Computed values

With transition-state theory on rev-vdW-DF2//r2SCAN+rVV10, we obtain for the reaction Ru(tmm)(CO)3 → RuC6H6O2* + CO* (Ru(tmm)(CO)3 = tricarbonyl(trimethylenemethane)ruthenium) on Mo(110), with half a layer of O in threefold hollows (2×1) (1.12 nm² cell, gas at 10 Pa) (remark: this method missed its lab check on sticking probabilities; a lower, reacted state exists; the product can fall back, so it assumes a further step that takes 1 s; with estimated vibrations) a log10(r_net / s⁻¹) per site at 150 °C, competing reactions neglected of -4.9, a log10(r_net / s⁻¹) per site at 250 °C, competing reactions neglected of -6.9, a log10(r_net / s⁻¹) per site at 350 °C, competing reactions neglected of -8.3 and a log10(r_net / s⁻¹) per site at 450 °C, competing reactions neglected of -9.2.
Calculations on the reaction Mo(cht)(CO)3 → C10H7MoO3* + H* (by C-H scission, and then H2O leaves to the gas, taking the surface's OH with it; Mo(cht)(CO)3 = tricarbonyl(cycloheptatriene)molybdenum) on wz-CoO(0001) with 5.7 bridging OH nm⁻², as a model of the native oxide on cobalt (1.40 nm² cell, gas at 10 Pa) with transition-state theory on rev-vdW-DF2//r2SCAN+rVV10 (remark: this method missed its lab check on sticking probabilities; a lower path may exist; an upper limit; includes a rearrangement of the surface; the adsorbed molecule has a nearly broken bond; this method nearly closes the oxide's gap) yield a log10(r_net / s⁻¹) per site at 150 °C, competing reactions neglected of -4.8, a log10(r_net / s⁻¹) per site at 250 °C, competing reactions neglected of -4.2, a log10(r_net / s⁻¹) per site at 350 °C, competing reactions neglected of -3.7 and a log10(r_net / s⁻¹) per site at 450 °C, competing reactions neglected of -3.4.
Calculations on the reaction [C4H9S]* + MoCl5 → Cl* + [C4H9S]MoCl4 at a full inhibitor layer of butanethiol (bound by BuSH → C4H9S* + ½ H2; 5.3 per nm²) on (110) face of tungsten with a half monolayer of atomic oxygen adsorbed in threefold hollow positions (2×1 periodicity) (1.70 nm² cell, gas at 10 Pa) with transition-state theory on r2SCAN+rVV10 (remark: not checked against measurements; a higher saddle may lie on the way; an inhibitor lifts off the surface, over an unknown barrier; each molecule is taken to wait as the bound ion; from a constrained structure, not a true saddle; the adsorbed precursor is ionized, so this holds only at about one per cell; with estimated vibrations) yield a log10(r_net / s⁻¹) per site at 250 °C, competing reactions neglected of -2.9, a log10(r_net / s⁻¹) per site at 400 °C, competing reactions neglected of -2.1 and a log10(r_net / s⁻¹) per site at 550 °C, competing reactions neglected of -1.8.
With transition-state theory on HSE06-D3(BJ)//r2SCAN+rVV10, we obtain for the reaction Ru(tmm)(CO)3 → Ru(tmm)(CO)2* + CO (Ru(tmm)(CO)3 = tricarbonyl(trimethylenemethane)ruthenium) at a full inhibitor layer of acetic acid (bound by AcOH + OH* → C2H3O2* + H2O; 4.1 per nm²) on amorphous MoO3 with 4.1 OH per nm² (a model of molybdenum's native oxide) (1.46 nm² cell, gas at 10 Pa) (remark: not checked against measurements; a structure isn't fully relaxed; from a constrained structure, not a true saddle; one patch of a glass that a learned potential made; the reference layer relaxed to a lower form; with estimated vibrations) a log10(r_net / s⁻¹) per site at 150 °C, competing reactions neglected of -13.7, a log10(r_net / s⁻¹) per site at 250 °C, competing reactions neglected of -11.0 and a log10(r_net / s⁻¹) per site at 350 °C, competing reactions neglected of -9.2.
With transition-state theory on optB88-vdW//r2SCAN+rVV10, we obtain for the reaction Si-H* + Ru(EtCp)2 → Si-Ru(EtCp)* + EtCpH (Ru(EtCp)2 = bis(ethylcyclopentadienyl)ruthenium) at a full inhibitor layer of butanethiol (bound by BuSH + NH2* → C4H9S* + NH3; 3.4 per nm²), less one molecule per cell, on Si(100)-(2×1) with one Si–NH2 and one Si–H per dimer and all Si–NH2 sites along the same edge of the row (1.18 nm² cell, gas at 10 Pa) (remark: not checked against measurements; a spectator ligand has slipped on or left its metal; an unconfirmed saddle; crowded by its periodic images; its electronic state is in doubt; the separated products may be too high; with estimated vibrations) a log10(r_net / s⁻¹) per site at 150 °C, competing reactions neglected of -16.4, a log10(r_net / s⁻¹) per site at 250 °C, competing reactions neglected of -12.5 and a log10(r_net / s⁻¹) per site at 350 °C, competing reactions neglected of -10.9.
Calculations on the reaction Ru(EtCp)2 → C14H17Ru* + H* (by C-H scission; Ru(EtCp)2 = bis(ethylcyclopentadienyl)ruthenium) at a full inhibitor layer of butylsilane (bound by SiH3(nBu) → SiC4H10* + H2; 6.3 per nm²), less one molecule per cell, on bare Ru(0001) (1.57 nm² cell, gas at 10 Pa) with transition-state theory on r2SCAN+rVV10 (remark: not checked against measurements; from a constrained structure, not a true saddle; the final products' energy is unknown; the reference layer relaxed to a lower form; with estimated vibrations) yield a log10(r_net / s⁻¹) per site at 150 °C, competing reactions neglected of -48.2, a log10(r_net / s⁻¹) per site at 250 °C, competing reactions neglected of -39.3 and a log10(r_net / s⁻¹) per site at 350 °C, competing reactions neglected of -33.2.
Calculations on the reaction [C6H7N]* + HfCl4 → [C6H7N]·HfCl4* at a full inhibitor layer of aniline (bound by aniline → C6H6N* + H*; 1.7 per nm²) on amorphous HfO2 with no terminating surface groups (1.19 nm² cell, gas at 10 Pa) with transition-state theory on r2SCAN+rVV10 (remark: not checked against measurements; an unconfirmed saddle; one patch of a glass that a learned potential made; the product can fall back, so it assumes a further step that takes 1 s; with estimated vibrations) yield a log10(r_net / s⁻¹) per site at 150 °C, competing reactions neglected of -7.6, a log10(r_net / s⁻¹) per site at 250 °C, competing reactions neglected of -6.1 and a log10(r_net / s⁻¹) per site at 350 °C, competing reactions neglected of -5.1.
Calculations on the reaction O-H* + MoCl5 → O-MoCl4* + HCl at a full inhibitor layer of bis(dimethylamino)dimethylsilane (bound by SiMe2(NMe2)2 + H* → SiC4H12N* + C2H7N; 2.0 per nm²) on β-Si3N4(0001) with 6.0 OH and 6.0 NH per nm² (1.50 nm² cell, gas at 10 Pa) with transition-state theory on optB88-vdW//r2SCAN+rVV10 (remark: not checked against measurements; the slab has a lower form; with estimated vibrations) yield a log10(r_net / s⁻¹) per site at 250 °C, competing reactions neglected of -16.2, a log10(r_net / s⁻¹) per site at 400 °C, competing reactions neglected of -12.7 and a log10(r_net / s⁻¹) per site at 550 °C, competing reactions neglected of -10.5.